Computed values

[GGA-PBEsol] Rb2LaScS4 (space group #10) (remark: doubtful): mean electron mass = 0.67 electron masses
[HISS+SOC] CuHg2GaSe4 (space group #121): mean electron mass = 0.08 electron masses
[GGA-PBEsol] ordered Sr0.5Ca0.5MoO4 (space group #82): mean electron mass = 2.65 electron masses
[LDA] CdSnO3 (space group P21/m): mean electron mass = 0.19 electron masses
[mTASK] ordered ZnSiP1.5Sb0.5 (space group #5) (remark: doubtful): mean electron mass = 0.33 electron masses
[LDA] Mg3Zn3Se4Te2 (space group P3m1): mean electron mass = 0.13 electron masses
[TM] LiScTe2 (space group #156): mean electron mass = 0.71 electron masses
[GGA-PBEsol] BaLaCuS2Se (space group Cmcm): mean electron mass = 0.78 electron masses
[GGA-PBEsol] RbKLi2Se2 (space group P4mm): mean electron mass = 0.26 electron masses
[GGA-PBEsol] ordered ZnS0.6Se0.2Te0.2 (space group #44): mean electron mass = 0.13 electron masses
[HSE] Ge2MgS2Te (space group #156): mean electron mass = 0.29 electron masses
[LDA] RbCdTlCl6 (space group P312) (remark: doubtful: it relaxed to a cell whose proportions differ from the given one's by over 8%): mean electron mass = 0.66 electron masses
[r²SCAN] YIn2Ga2N5 (space group #44): mean electron mass = 0.14 electron masses
[rVV10] KLi2Bi (space group #59) (remark: doubtful: the gap is so narrow that the bands may be inverted): mean electron mass = 0.09 electron masses
[HLE17] ordered Rb1.5K0.5Po (space group #115): mean electron mass = 0.34 electron masses
[r2SCAN+rVV10] ordered PbS0.4Se0.4Te0.2 (space group #160) (remark: doubtful): mean electron mass = 0.15 electron masses
[GGA-PBEsol] KAgB2O4 (space group #8): mean electron mass = 0.78 electron masses
[mTASK] AgAlGeO4 (space group #82): mean electron mass = 0.45 electron masses
[r²SCAN] Ca2CdO3 (space group #71): mean electron mass = 0.36 electron masses
[HSE] ordered Cd0.5Hg0.5Se0.5Te0.5 (space group #6): mean electron mass = 0.05 electron masses
[r²SCAN] ordered ZnS0.4Se0.4Te0.2 (space group #44): mean electron mass = 0.15 electron masses
[HSE] InGaAlPTe3 (space group #8) (remark: doubtful): mean electron mass = 0.17 electron masses
[LAK] SrH2PbO2BrCl (space group #8): mean electron mass = 0.81 electron masses
[r²SCAN] Sc3In3AlN7 (space group #160): mean electron mass = 0.51 electron masses
[rev-vdW-DF2] CaBi2S4 (space group #166): mean electron mass = 0.26 electron masses
[SG4] Na2Li2CaP2 (space group #166): mean electron mass = 0.44 electron masses
[mTASK] ordered AgGaS0.5Te1.5 (space group #5): mean electron mass = 0.14 electron masses
[GGA-PBEsol] Ag2ZnSiS4 (space group #82): mean electron mass = 0.19 electron masses
[r²SCAN] AgAl3As2Te2 (space group #115): mean electron mass = 0.38 electron masses
[r²SCAN] KTl2AlF6 (space group #225): mean electron mass = 0.51 electron masses
[MVS] Na2LaInTe4 (space group P2/m): mean electron mass = 0.38 electron masses
[HLE17] ZnGa2SnO6 (space group P-3m1): mean electron mass = 0.37 electron masses